Simulation summary

substrate-free TiO2 film (tetragonal rutile, P42/mnm) with (101) orientation and 6 layers of cations, (2×1) surface cell of 50 Å², 1 H2O adsorbed per side
functional: one-shot HSE06 on r²SCAN+rVV10 orbitals and geometries
remark: not checked against measurements; sensitive to the arrangement of H; the k-mesh can miss a band edge
IP (average of both sides): 7.23 eV

Cl/Ge(001)-(2×1), reaction SiH4(g) + Cl* → H* + SiH3Cl(g) (exchange with a surface group; the two bonds swap partners) at a surface Sn atom next to Ge, 2.56 nm² surface cell
functional: r²SCAN+rVV10
remark: not checked against measurements
adsorption energy prior to reaction, negative for binding: -0.18 eV
energy change on going from the separated reactants to the separated products: -0.06 eV
energy change from separated reactants to products still adsorbed on the surface: -0.17 eV
E_des of the gaseous product: 0.10 eV

O-transfer step from adsorbed CCHCHCCHO to the Rh(211) surface, CCHCHCCHO* → CHCCHCHC* + O*
functional: harmonic transition-state theory on r²SCAN+rVV10//rev-vdW-DF2
remark: the same calculation in rev-vdW-DF2 missed its lab check on barriers; the slab's lower magnetic state isn't used
log10(kf/s⁻¹) at 200 °C: 3.9
log10(kf/s⁻¹) at 300 °C: 5.5
log10(kf/s⁻¹) at 400 °C: 6.6
log10 of the reverse rate constant in s⁻¹ at 300 °C, per site at unit coverages: 2.0

clean (110)-oriented RuAl surface, surface Ru atom (bonded to 6 Al and 4 Ru, and to N of the adsorbate; 0.2 Å above the adsorbate-free surface's top heavy atom) beside intact adsorbed NF3, coverage 1.00 × 10¹⁴ cm⁻²
functional: r²SCAN on r²SCAN+rVV10 geometries
remark: at best metastable, as a reacted form is lower
atoms-in-molecules (AIM) charge on Ru in the ground state: -1.46 e
Bader charge of Ru with the core hole (hole charge included): -1.35 e

Q³ α-cristobalite SiO2(101) surface (4.9 SiOH nm⁻²), band of the Hf-O stretch of OH bonded to Hf (mixed with the bend of OH bonded to Hf; the 2nd highest in wavenumber of 3 such; one mode per cell) at the reacting site before the step Hf-O-H* + SiCl4 → Hf-O-SiCl3* + HCl (earlier: HfCl4 binds at O-H and loses Cl as HCl, then H2O replaces the grafted group's Cl with OH, releasing HCl (three times)), cell area 1.6 nm²
functional: rev-vdW-DF2
remark: such values missed their lab check in r2SCAN+rVV10; less sure, as it couples to atoms that were held
vibrational frequency in the harmonic approximation: 609 cm^-1

an isolated pair of neutral He and I atoms, lowest electronic state found, head-on collision, by centre-of-mass energy
functional: scalar-relativistic MP2
remark: not checked against measurements
classical turning point at 1 eV: 1.983 Å
classical turning point at 3 eV: 1.640 Å
classical turning point at 10 eV: 1.267 Å
classical turning point at 30 eV: 0.969 Å
classical turning point at 100 eV: 0.699 Å
classical turning point at 300 eV: 0.4745 Å

gaseous In(C5Me5)Me, name: methyl(pentamethylcyclopentadienyl)indium
functional: ωB97M-V without VV10//ωB97X-D3(BJ)
permanent dipole moment (PDM): 0.34 D

Nb + I system (two neutral atoms in free space), lowest-energy state found, with respect to the isolated atoms
functional: scalar-relativistic PBE0
remark: not checked against measurements
pair potential V(r) at r = 2.4 Å: -2.947 eV

a-InGaZnO (In:Ga:Zn = 3:1:1), Ga atom (bonded to 5 O at 1.88 to 1.99 Å), melt-quench model no. 2, without defects
functional: LAK on r²SCAN geometries
remark: such values missed their lab check; a learned potential made the glass
quadrupole interaction constant C_Q of the ⁷¹Ga nucleus: 17.5 MHz

monoclinic HfO2 [P21/c], vacancy of O next to a vacancy of O, charge -3, spin 1/2, on the O site with 4 Hf at a mean 2.20 Å and the O site with 4 Hf at a mean 2.20 Å, about Ci symmetry, nucleus: Hf with 6 O at 2.06 to 2.28 Å, 3.36 Å from the atom with the most spin, mean of 2 alike
functional: DD-PBE0 on HSE06 geometries
net spin within the atom's Voronoi cell: 0.069 electrons

O vacancy in W(110)/a-SiO2/W(110) with Δn_O = +1.8 nm⁻², interface #2, 1.7 Å from the electrode's outermost atomic layer, first shell of 1 Si and 2 W, 8.8×10¹³/cm²
functional: PBEsol
remark: one site in one model; includes a wider rearrangement of the stack; not checked against measurements
defect formation energy, EF set by the metal electrode, μ from the total energy of the O2 molecule: 3.74 eV
O scavenging energy with the electrode interior taking up this site's O interstitially (negative = energy gain): 3.95 eV
E(O moved to nearer interface) − E(O at this site): -0.13 eV

wurtzite ZnO [P63mc], Si on Zn's site, in its lowest form at each charge
functional: HSE06
remark: not checked against measurements
ΔV_rel (q = +2, EF = EV): 1.3 Å^3
relaxation volume in charge state +2 with the Fermi level at the conduction band minimum: 6.5 Å^3
strain derivative of the defect formation energy, dE_f/dε, for biaxial tension in the (001) plane, q = +2, EF at the VBM: -39 meV/%
strain sensitivity of the charged-state formation energy at the VBM, q = +2, uniaxial tensile stress along [100], signed per unit tensile strain: -11 meV/%

a-InGaZnO (In:Ga:Zn = 2:1:1), O atom (bonded to 2 In and 1 Zn at 1.89 to 2.13 Å), melt-quench model no. 4, without defects
functional: r2SCAN
remark: such values missed their lab check; a learned potential made the glass
¹⁷O quadrupolar coupling constant C_Q: 2.93 MHz
electric-field-gradient (EFG) asymmetry η: 0.50

a-InGaZnO (In:Ga:Zn = 3:1:2), In atom (bonded to 6 O; 3.60 Å from the defect) at interstitial H (charge -1; as H on metal; nearest metals Zn at 1.7 Å, Zn at 1.7 Å, In at 3.0 Å, In at 3.2 Å and Ga at 3.3 Å)
functional: LAK on r²SCAN geometries
remark: such values missed their lab check, which had only other elements; a learned potential made the glass; the structure isn't a minimum in HSE06; usually not the lowest form at this charge; includes a lasting rearrangement of the glass
¹¹⁵In quadrupolar coupling constant C_Q: -110 MHz

cubic In2O3, indium monovacancy (VIn), charge +2, spin 3/2, on the In site with 6 O at a mean 2.19 Å, about C2 symmetry, nucleus: O with 1 O at 1.31 Å and 1 In at 2.47 Å, 3.51 Å from the atom with the most spin, mean of 2 alike
functional: DD-PBE0 on HSE06 geometries
remark: a lower, rearranged state exists; the state is in doubt; the ground state is unsure; the sign means little, as η is near 1
CQ(¹⁷O): -14.0 MHz

wurtzite GaN with Be on 12.5% of the cation sites and compensating vacancies on 4.17% of the N sites, zero pressure, one Ga42Be6N46 SQS
functional: HSE06
remark: this method missed its lab check
calculated bandgap (counting any defect levels): 2.45 eV